First-principles data

- Al5P2Sb3 in Imm2: r2SCAN+SOC calculated direct gap Eg,dir 0.717 eV